Compound  Symmetry  Theory  E$_f$ [eV atom⁻¹]
Hf2CrIn  P4/mmm  PET-OMat-S (machine-learned potential)  -0.05
Si$_6$TiV$_2$  C222, no. 21  PET-MAD-S 1.6 (machine-learned potential)  -0.47
CuMgSc  P-62m, no. 189  vdW-DF3-opt1  -0.18
N$_4$Sc$_5$  R-3m, no. 166  rVV10  -1.82